DFT results

Calculations on Sc3BeZn2Al3 (space group C2/m) with r2SCAN meta-GGA yield a cell volume per atom of 16.7 Å3/atom.